Calculated properties

Ru<sub>2</sub>Pt [P-62m] (at the lattice parameters of Ru<sub>2</sub>Ni) was studied in PBEsol, where its room-temperature resistivity equals 13.8 μΩ cm.
Mn3Mo [Immm] was studied in r²SCAN (remark: doubtful), where its D(E) averaged from about 0.2 eV below to about 0.2 eV above E<sub>F</sub> equals 0.628 states/eV per atom, its average electron speed at the Fermi level equals 3.198 10⁵ m/s, its spin polarization near the Fermi level equals -26.27 % and its highest spin moment of any atom equals 3.404 μB.
Lu<sub>2</sub>MoO<sub>6</sub> [I-42m] was studied in PBEsol, where its compression modulus equals 141 GPa.
NaGaGeSe4 [I-4] was studied in SCAN, where its reciprocal of the direction-averaged inverse hole effective mass equals 0.750 mₑ.
Within optB88-vdW, CaPtN [P4/mmm] is found to have a D(E) averaged from about 0.2 eV below to about 0.2 eV above E<sub>F</sub> of 0.363 states/eV per atom, an average electron speed at the Fermi level of 7.012 10⁵ m/s, a modulus of rigidity (Hill average) of 57.35 GPa, a Young's modulus (Voigt–Reuss–Hill average) of 147.2 GPa, an elastic modulus C<sub>11</sub> of 137.5 GPa and an elastic modulus C<sub>12</sub> of 56.61 GPa.
ScNi<sub>2</sub>P<sub>2</sub> [P-3m1] was studied in PBEsol (remark: without LO-TO splitting), where its highest optical phonon frequency at Γ equals 376 cm-1.
Within r²SCAN, tetragonal Li4OBrI [I4mm, #107] is found to have a cell volume per atom of 17.1 Å^3/atom.
Within HSE06, Cr2IrAu5 [I4/mmm] is found to have a calculated energy band gap of 0.00 eV.